Computed values

A neutral W vacancy in hexagonal WO3 (P6/mmm) (24-atom cell) was studied in r2SCAN+rVV10 (remark: doubtful: the moment doesn't fit the electron count, so bands are partly filled on this k-mesh), where its calculated gap between the highest occupied and lowest unoccupied levels equals 0.000 eV.